First-principles data

| compound | system | theory | highest harmonic wavenumber [cm-1] |
|---|---|---|---|
| [Ni(C3H10N2)(H2O)4]²⁺ dissolved in water | octahedral, triplet, ligand bound by 2 amine N; ligand, in any protonation state: 1,3-diaminopropane | B3LYP-D4/C-PCM with no outer waters | 3831 |
| aqueous [Ru(C6H5N3)(OH)(H2O)4]²⁺ | octahedral, doublet, ligand bound by 1 ring N, protonated at ring N; ligand, in any protonation state: benzotriazole | B3LYP-D4/C-PCM with no outer waters | 3797 |
| InF3(OH)(H2O)2⁻ (aq) | S = 0 state in an octahedral environment | B3LYP-D4/C-PCM with no outer waters | 3822 |
| aqueous [Sn(C6H4O2)(H2O)2] | distorted seesaw, singlet, ligand bound by 2 phenolic O; ligand, in any protonation state: catecholate | B3LYP-D4/C-PCM with no outer waters | 3827 |
| C6H5O3(1−) (solvent: water) | singlet; ligand, in any protonation state: maltolate | B3LYP-D4/C-PCM with no outer waters | 3235 |
| aqueous C2H5N4⁺ | singlet, protonated at ring N ×2; ligand, in any protonation state: 3-amino-1,2,4-triazole | B3LYP-D4/C-PCM with no outer waters | 3678 |
| Ge(C2O4)(OH)3(H2O)⁻ (aq) | distorted octahedral, singlet, ligand bound by 2 carboxyl O; ligand, in any protonation state: oxalate | B3LYP-D4/C-PCM with no outer waters | 3822 |
| aqueous [In(NH2OH)3(H2O)3]³⁺ ion | octahedral, singlet, ligand bound by 3 O on N, protonated at amine N ×3; ligand, in any protonation state: hydroxylamine | B3LYP-D4/C-PCM with no outer waters | 3795 |
| neutral complex [ZrF3(OH)(H2O)4] in water | triangular dodecahedral, 2S+1 = 1 | B3LYP-D4/C-PCM with no outer waters | 3834 |
| [Ge(C3H2O4)(OH)4]2- in aqueous media | trigonal bipyramidal, singlet, ligand bound by 1 carboxyl O; ligand, in any protonation state: malonate | B3LYP-D4/C-PCM with no outer waters | 3811 |
| aqueous [Hg(SO4)(H2O)5] | octahedral, singlet, ligand bound by 1 sulfuryl O; ligand, in any protonation state: sulfate | B3LYP-D4/C-PCM with no outer waters | 3823 |
| neutral complex [Al(C6H6NO6)(H2O)2] in water | octahedral, singlet, ligand bound by 1 amine N and 3 carboxyl O; ligand, in any protonation state: nitrilotriacetate | B3LYP-D4/C-PCM with no outer waters | 3813 |
| NbO(C2H3O2)(OH)3(H2O)⁻ (aq) | distorted octahedral, singlet, ligand bound by 1 carboxyl O; ligand, in any protonation state: acetate | B3LYP-D4/C-PCM with no outer waters | 3814 |
| [Sb(OH)2(H2O)2]⁺ in aqueous solution | singlet, see-saw structure | B3LYP-D4/C-PCM with no outer waters | 3794 |
| [Au(NO3)(H2O)3]²⁺ dissolved in water | square planar, singlet, ligand bound by 1 O; ligand, in any protonation state: nitrate | B3LYP-D4/C-PCM with no outer waters | 3690 |
| aqueous [TiCl(H2O)5]²⁺ | octahedral, doublet | B3LYP-D4/C-PCM with no outer waters | 3812 |
| neutral complex [RuF6(H2O)] in water | pentagonal bipyramidal, triplet | B3LYP-D4/C-PCM with no outer waters | 3682 |
| neutral complex [CaCl(OH)(H2O)5] in water | distorted pentagonal bipyramidal, singlet | B3LYP-D4/C-PCM with no outer waters | 3849 |
| [La(C2H3O2)(H2O)8]²⁺ dissolved in water | tricapped trigonal prismatic, singlet, ligand bound by 1 carboxyl O; ligand, in any protonation state: acetate | B3LYP-D4/C-PCM with no outer waters | 3842 |
| [Au(C3H3O4)(OH)(H2O)2]⁺ in aqueous solution | square planar, singlet, ligand bound by 1 carboxyl O, protonated at carboxyl O; ligand, in any protonation state: malonate | B3LYP-D4/C-PCM with no outer waters | 3737 |
| neutral complex [VF3(H2O)3] in water | oct., spin mult. 3 | B3LYP-D4/C-PCM with no outer waters | 3827 |
| neutral complex [YF2(OH)(H2O)4] in water | capped octahedral, singlet | B3LYP-D4/C-PCM with no outer waters | 3841 |
| neutral complex [Ca(SO4)(H2O)5] in water | distorted pentagonal bipyramidal, singlet, ligand bound by 2 sulfuryl O; ligand, in any protonation state: sulfate | B3LYP-D4/C-PCM with no outer waters | 3850 |
| aqueous [SiF4(OH)2]²⁻ | octahedral, singlet | B3LYP-D4/C-PCM with no outer waters | 3836 |
| C6H4N3(1−) (solvent: water) | singlet; ligand, in any protonation state: benzotriazole | B3LYP-D4/C-PCM with no outer waters | 3192 |
| aqueous [MoCl4(H2O)2]⁻ | octahedral, quartet | B3LYP-D4/C-PCM with no outer waters | 3798 |
| [Mn(C3H4N2)(H2O)5]²⁺ dissolved in water | octahedral, sextet, ligand bound by 1 ring N, protonated at ring N; ligand, in any protonation state: imidazole | B3LYP-D4/C-PCM with no outer waters | 3834 |
| [RuF5(OH)]2- in aqueous media | oct., spin mult. 3 | B3LYP-D4/C-PCM with no outer waters | 3738 |
| WO2Cl2(OH)(H2O)⁻ (aq) | distorted octahedral, S = 0 | B3LYP-D4/C-PCM with no outer waters | 3805 |
| [In(C3H5NO2S)(H2O)4]⁺ in aqueous solution | distorted octahedral, singlet, ligand bound by 1 amine N and 1 thiol S; ligand, in any protonation state: L-cysteinate | B3LYP-D4/C-PCM with no outer waters | 3804 |
| aqueous C6H4O2²⁻ | singlet; ligand, in any protonation state: catecholate | B3LYP-D4/C-PCM with no outer waters | 3164 |
| neutral complex [Hf(CH3O3S)(OH)3(H2O)2] in water | distorted octahedral, singlet, ligand bound by 1 sulfuryl O; ligand, in any protonation state: methanesulfonate | B3LYP-D4/C-PCM with no outer waters | 3845 |